Simulation summary

r²SCAN on HSE06 geometries predicts that the Ge-O pair (Ge(Y)–O(i)) in C-type yttrium(III) oxide (charge +2, spin 1/2, on the Y site with 6 O at a mean 2.28 Å, about C1 symmetry, nucleus: Y with 6 O at 2.21 to 2.41 Å, 2.33 Å from the atom with the most spin) (remark: the isotropic part lacks core polarization) has an A_iso(⁸⁹Y) of 5.34 MHz and an anisotropic ⁸⁹Y hyperfine parameter b (A∥ = a + 2b) of 0.20 MHz. r²SCAN on HSE06 geometries predicts that the Ta-Y pair (Ta(Hf)–Y(Hf)) in ferroelectric orthorhombic hafnium dioxide (charge +1, spin 1/2, about C1 symmetry, nucleus: Y with 8 O at 2.18 to 3.04 Å, part of the defect, 2.37 Å from the atom with the most spin) (remark: the electron may be partly the host's own; the isotropic part lacks core polarization) has an A_iso(⁸⁹Y) of 1.58 MHz and an anisotropic ⁸⁹Y hyperfine parameter b (A∥ = a + 2b) of -0.52 MHz. DD-PBE0 on HSE06 geometries predicts that the Y-Y pair (Y(Al)–Y(Al)) in sapphire (aluminium oxide) (charge +1, spin 1/2, about C1 symmetry, nucleus: Y with 8 O at 2.07 to 3.00 Å, part of the defect, 4.12 Å from the atom with the most spin) (remark: the isotropic part lacks core polarization) has an A_iso(⁸⁹Y) of -12.0 MHz and an anisotropic ⁸⁹Y hyperfine parameter b (A∥ = a + 2b) of -3.88 MHz.